Calculated properties

At the r2SCAN meta-GGA level, Cd1 Ga1 In1 Se4 (I-4) (remark: doubtful: it includes the strain energy of another functional's geometry) shows an energy of mixing ΔE_mix (reference states: CdIn2Se4 and CdGa2Se4, both in space group I-4) of 0.064 meV/atom.